* InGa4As5 [I-4m2], (100) surface, 6.1 Å film: DFT-PBEsol electron affinity 4.8 eV
* calcium gold antimonide (CaAuSb), (10-10) slab, about 8 Å thick, with Ag for the outermost Au: DFT-r2SCAN electron affinity 4.0 eV